DFT results

monoclinic ScCuGa (C2/m) by r²SCAN -> elastic stiffness C44 52.3 GPa, elastic stiffness C55 64.3 GPa, elastic stiffness C66 71.6 GPa, elastic stiffness C15 2.9 GPa, elastic stiffness C25 15.7 GPa, elastic stiffness C35 6.6 GPa
LiTl (Pm-3m) by r²SCAN -> elastic stiffness C11 44.7 GPa, elastic stiffness C12 25.9 GPa, elastic stiffness C44 26.8 GPa